Simulation summary

Calculations on a free-standing Hf0.5Zr0.5O2 slab (parent phase: polar orthorhombic Pca21, orientation: (110), cation layers: 10) (polar axis along c, alternating Hf and Zr planes, clean surfaces) with one-shot HSE06 on r2SCAN+rVV10 orbitals and geometries (remark: not checked against measurements) yield a γ_surf (mean of both faces) of 1.59 J/m^2, a total energy relative to the bulk m-phase (P21/c) of 433.3 meV per cation and an E(parent bulk) − E(monoclinic P21/c bulk) of 66.7 meV per cation.

With PBEsol on r2SCAN+rVV10 geometries, we obtain for a vacuum-separated HfO2 (112) slab containing 3 cation planes and constructed from the tetragonal structure (space group P42/nmc) (symmetry-restricted bare slab, Miller indices for a 3.6 × 3.6 × 5.2 Å cell) (remark: not checked against measurements; keeps its phase only while its symmetry is held) a γ_surf (mean of both faces) of 1.86 J/m^2, a total energy relative to the bulk m-phase (P21/c) of 1541.3 meV per cation and an absolute vacuum-level difference between the two surfaces of 0.00 eV.

Calculations on a free-standing (001) film of 6 cation layers cut from tetragonal (P42/nmc) ZrO2 (indexed on a 3.6 × 3.6 × 5.2 Å cell, with 2 × (O replaced by NH) on each face per 26 Å² cell) with one-shot HSE06 on r2SCAN+rVV10 orbitals and geometries (remark: not checked against measurements) yield a γ_surf (mean of both faces, relative to the crystal and free NH3 and H2O at 0 K) of 2.61 J/m^2, an energy measured from bulk monoclinic (P21/c) and reservoirs of free NH3 and H2O at 0 K of 797.9 meV per cation, an E(parent bulk) − E(monoclinic P21/c bulk) of 96.6 meV per cation and an E_sub per O replaced by NH (referenced to the clean slab, NH3 consumed, H2O formed, negative if favored) of 1.080 eV.